Simulation summary

compound & space group & case & method & remark & result \\
\hline
trirutile zinc tantalate & - & - & PET-OMat-S (machine-learned potential) & - & Hill shear modulus 80.31 GPa; Hill-averaged Young's modulus 210.1 GPa; C$_{11}$ 240.3 GPa; C$_{12}$ 144.6 GPa; C$_{13}$ 135.9 GPa; C$_{33}$ 344.0 GPa \\
ordered CdS$_{0.5}$Se$_{0.25}$Te$_{0.25}$ & R3m, no. 160 & (0001) in-plane biaxial strain of -2% & PBEsol & - & elastic strain energy 6.453 meV/atom; avg. in-plane stress (+ = tension) -1.743 GPa \\
cubic calcium difluoride & - & - & PBEsol & - & lowest Γ-point phonon frequency excluding acoustic modes (imaginary reported as negative) 252.9 cm^-1 \\
ScInO$_{2}$Se & P2/m, no. 10 & - & PBEsol & - & formation energy -1.73 eV per atom \\
Ti$_{3}$VO$_{8}$ & C2/m, no. 12 & - & SCAN & - & magnetization M 0.08 μB per atom \\
CsAu & Pm-3m & -2.25% uniaxial strain along [111], other dimensions held & LDA & doubtful & static k value 10.1 \\
Au$_4$CeSi$_2$ & Cmmm, no. 65 & - & PBE & - & longest Si–neighbour distance in the first coordination sphere 2.524 Å \\
ZrTaC2 & R-3m & - & PBEsol & - & atomic volume 11.7 Å³ per atom \\
MoReS$_{4}$ & - & 2D sheet, in-plane ε$_{xx}$ = ε$_{yy}$ = -0.8% & PBE & - & DOS near E$_{F}$ (about ±0.2 eV) 0.527 states/eV per atom; elastic strain energy 1.242 meV/atom; mean normal membrane stress (tension positive) -0.842 N/m \\
Ba$_{2}$TiRuO$_{6}$ & P4/mmm, no. 123 & - & PBEsol & - & calculated band gap 0.00 eV \\
ordered In$_{0.5}$Ga$_{0.5}$AlO$_{3}$ & R3, no. 146 & - & HSE06@PBE & - & calculated direct gap E$_{g}$,dir 4.747 eV \\
AlCu & P6$_{3}$/mmc, no. 194 & - & rVV10 & - & DOS near E$_{F}$ (about ±0.2 eV) 0.395 states/eV per atom; average v$_{F}$ 9.778 10⁵ m/s \\
ordered LiTa$_{0.5}$Nb$_{0.5}$O$_{3}$ & Fm$\bar{3}$m, no. 225 & pressurized to 7.5 GPa & mBJ & doubtful & m$_{h}$* (harmonic average over directions) 1.797 mₑ \\
ordered Mg$_{0.25}$Cd$_{0.75}$Te & Cc, no. 9 & - & LDA & doubtful: it includes the strain energy of another functional's geometry & formation energy -0.47 eV per atom \\
ordered Ge$_{0.5}$Si$_{0.5}$O$_{2}$ & Cmmm, no. 65 & uniaxial strain ε = -0.8% along [100] & HSE06@PBE & - & calculated band gap 5.09 eV \\
In3GaSe4 & I-42m & +1.5% uniaxial strain along [001] & r2SCAN & - & calculated direct gap E$_{g}$,dir 0.222 eV \\
Ti$_{5}$C$_{2}$N$_{3}$ & I4/mmm, no. 139 & (110) in-plane biaxial strain of +1% & optB86b-vdW & - & DOS near E$_{F}$ (about ±0.2 eV) 0.347 states/eV per atom \\
ScIn$_{3}$O$_{6}$ & R3, no. 146 & - & PBEsol & - & formation energy -2.14 eV per atom \\
Sc$_{5}$AlN$_{6}$ & C2/m, no. 12 & - & SevenNet-0+D3(BJ) (machine-learned potential) & - & formation energy -1.97 eV per atom \\
ordered Mg$_{0.5}$Zn$_{0.5}$Al$_{2}$O$_{4}$ & F$\bar{4}$3m, no. 216 & - & LDA & - & effective mass of electrons 0.36 mₑ \\
Cr$_{2}$W$_{3}$N$_{5}$ & P$\bar{6}$m2, no. 187 & - & PET-OMat-S (machine-learned potential) & - & lowest Γ-point phonon frequency excluding acoustic modes (imaginary reported as negative) 33.32 cm^-1 \\
CoPd$_{5}$Cl$_{2}$ & - & 2D sheet & HSE06 & - & calculated band gap 0.00 eV \\
ScAgSTe & Pmm2 & - & LDA & doubtful: the gap is so narrow that the bands may be crossed or inverted & calculated direct gap E$_{g}$,dir 0.328 eV \\
Ta2Nb5C7 & C2/m & C2/m order with 38% unlike pairs & PBE & - & formation energy -0.64 eV per atom \\